| compound | space group | system | theory | result |
|---|---|---|---|---|
| Sr2PbO4 | Pbam, No. 55 | - | PET-MAD-S 1.6+D3(BJ) (machine-learned potential) | average lattice thermal conductivity at 300 K 7.011 W m⁻¹ K⁻¹; isotropic average of the lattice thermal conductivity tensor at 300 K in the absence of isotopic disorder 7.027 W m⁻¹ K⁻¹ |
| Mg3N2 | R-3c, No. 167 | - | PET-OMAD-S (machine-learned potential) | average lattice thermal conductivity at 300 K 12.47 W m⁻¹ K⁻¹; lattice thermal conductivity κ⊥ (normal to c) at 300 K 11.91 W m⁻¹ K⁻¹; κL,c(300 K) 13.59 W m⁻¹ K⁻¹; isotropic average of the lattice thermal conductivity tensor at 300 K in the absence of isotopic disorder 12.88 W m⁻¹ K⁻¹ |
| ordered Mg0.75Zn0.25O | Pmmm, No. 47 | at 4 GPa | r2SCAN | average lattice thermal conductivity at 300 K 25.21 W m⁻¹ K⁻¹; isotropic average of the lattice thermal conductivity tensor at 300 K in the absence of isotopic disorder 26.33 W m⁻¹ K⁻¹ |
| BeTe | F-43m | - | PET-OMAD-S (machine-learned potential) | average lattice thermal conductivity at 300 K 89.58 W m⁻¹ K⁻¹; isotropic average of the lattice thermal conductivity tensor at 300 K in the absence of isotopic disorder 173.9 W m⁻¹ K⁻¹ |